First-principles data

According to r2SCAN, GdAg2 (I4/mmm) has a crystallographic density D_x of 9.49 g/cm^3, a decomposition energy ΔE_d (compound minus competing phases) of -38 meV/atom, an atomization energy per atom of 3.50 eV per atom and a total DOS at the Fermi energy of 0.36 per eV per atom.

According to r2SCAN, HfCuSi (Pnma) has a crystallographic density D_x of 9.98 g/cm^3, a decomposition energy ΔE_d (compound minus competing phases) of -44 meV/atom, an atomization energy per atom of 5.61 eV per atom and a total DOS at the Fermi energy of 0.39 per eV per atom.

At the PBE level, Ir2RhSi (No. 140) shows a crystallographic density D_x of 15.41 g/cm^3, a decomposition energy ΔE_d (compound minus competing phases) of 16 meV/atom, an atomization energy per atom of 6.69 eV per atom and a total DOS at the Fermi energy of 0.61 per eV per atom.

At the r2SCAN+U level, trinickel tellurate (Ni3TeO6) (No. 2) shows a crystallographic density D_x of 6.03 g/cm^3.